{"formula": "(10-11)-oriented ilmenite-type zinc metatitanate surface", "case": "16.7 Å film", "xc": "HISS", "ionization energy [eV]": 8.4}
{"formula": "(010)-oriented Be2HgZnS4 surface", "sg": "Cm", "case": "7.3 Å film", "xc": "HSE06 hybrid DFT", "ionization energy [eV]": 6.7}
{"formula": "(100)-oriented Sr2Ag surface", "sg": "Pnma", "case": "8.8 Å film", "xc": "r2SCAN+SOC", "density of states within about 0.2 eV of the Fermi level [states/eV per atom]": 0.777}
{"formula": "Mg3Ag2Ga9", "sg": "Immm", "xc": "r2SCAN+SOC", "density of states within about 0.4 eV of the Fermi level [states/eV per atom]": 0.258}
{"formula": "(100)-oriented orthorhombic VIr surface", "case": "8.6 Å film", "xc": "DFT (PBEsol)", "work function [eV]": 4.7}
{"formula": "Sn4S5SeTe2", "sg": "Pm", "case": "As_S center (site 5 of 5), 1 in 10", "xc": "vdW-DF2", "remark": "doubtful: it includes the strain energy of another functional's geometry", "substitution energy [eV]": 1.0}
{"formula": "BaNb7O9", "sg": "P4/mmm", "xc": "PBEsol+DMFT", "largest lasting moment of a d shell in the paramagnet [μB]": 0.100, "largest instantaneous moment of a d shell [μB]": 1.578}
{"formula": "In6P4AsSb", "sg": "C2", "case": "neutral P vacancy (site 4 of 4), 36-atom cell, from the pure elements", "xc": "DFT-LDA", "remark": "doubtful: it includes the strain energy of another functional's geometry", "formation energy [eV]": 2.1}
{"formula": "(100)-oriented CaAg2SnS4 surface", "sg": "I-42m", "case": "15.3 Å film", "xc": "DFT (PBEsol)", "calculated smallest direct gap [eV]": 1.313}
{"formula": "CsKZn2As2", "sg": "P-3m1", "case": "neutral Cu_i center, 24-atom cell, from the pure elements", "xc": "HSE06 hybrid DFT", "remark": "doubtful: it includes the strain energy of another functional's geometry", "formation energy [eV]": 2.0}
{"formula": "SnGe", "sg": "P-6m2", "case": "neutral Ge-on-Sn antisite (site 1 of 3), 36-atom cell, Ge-rich", "xc": "SevenNet-l3i5 (machine-learned potential)", "formation energy [eV]": 0.1}
{"formula": "2H delafossite YCuO2", "expt.": "YCuO2 (phase not stated): optical gap = 3.5 eV", "xc": "r2SCAN+D3(BJ)-ATM", "calculated widest gap near the Fermi level [eV]": 2.966, "calculated gap between filled and empty levels [eV]": 2.966}
{"formula": "TaNb2Si2", "sg": "P4/mbm", "xc": "rSCAN", "remark": "doubtful: it includes the strain energy of another functional's geometry", "energy of mixing from Nb3Si2 and Ta3Si2 in the P4/mbm structure [meV/atom]": -16.43}
{"formula": "(100)-oriented DyAu2Al2 surface", "sg": "P4/nmm", "case": "4.3 Å film", "xc": "BLYP+U+SOC", "density of states within about 0.2 eV of the Fermi level [states/eV per atom]": 1.031, "largest spin moment on one atom [μB]": 4.949, "largest orbital moment on one atom, in size [μB]": 1.857}
{"formula": "La2AgSi", "case": "(010) thin film, about 9 Å thick (on the ordered crystal's own axes), with Li for the outermost Ag", "xc": "HISS+SOC", "calculated band gap [eV]": 0.0}
{"formula": "AuSn5P4", "sg": "I4/mmm", "case": "(100) surface, 5.9 Å film", "xc": "DFT-LDA", "remark": "doubtful: it includes the strain energy of another functional's geometry", "surface energy [J/m²]": 0.9}
{"formula": "potassium gold(III) chloride", "sg": "P21/c", "case": "Ge_Au center (site 1 of 2), 1 in 4", "xc": "MS0", "calculated widest gap near the Fermi level [eV]": 2.192, "calculated gap between filled and empty levels [eV]": 0.662}
{"formula": "InGaPSb", "sg": "Pmm2", "xc": "r2SCAN meta-GGA", "volume [Å³ per atom]": 27}
{"formula": "In7AlP4As4", "sg": "Pm", "case": "neutral Al_P center (site 3 of 4), 32-atom cell, from the pure elements", "xc": "DFT-LDA", "remark": "doubtful: it includes the strain energy of another functional's geometry", "formation energy [eV]": 1.9}
{"formula": "HfNi2B2", "sg": "I4/mmm", "xc": "r2SCAN+SOC", "density of states within about 0.4 eV of the Fermi level [states/eV per atom]": 0.508}
{"formula": "(100)-oriented Zr2AuAl2 surface", "sg": "P4/mbm", "case": "19.7 Å film", "xc": "HSE06 hybrid DFT", "work function [eV]": 3.8}
{"formula": "CdZn3O4", "sg": "Pmn21", "case": "Ag substituting for Cd, 1 in 4", "xc": "r2SCAN meta-GGA", "lattice constant a [Å]": 6.602, "lattice constant b [Å]": 5.770, "lattice constant c [Å]": 5.355, "mean distance from the doped site to its 4 nearest neighbours [Å]": 2.253, "change in volume per atom [%]": -0.274}
{"formula": "V3Sn", "sg": "P4/mmm", "xc": "r2SCAN+SOC", "density of states within about 0.4 eV of the Fermi level [states/eV per atom]": 0.866}
{"formula": "Nb4Cr2RuPd", "sg": "Pm", "xc": "PET-OMat-S (machine-learned potential)", "transverse speed of sound in a polycrystal [km/s]": 3.078, "elastic Debye temperature [K]": 408.3}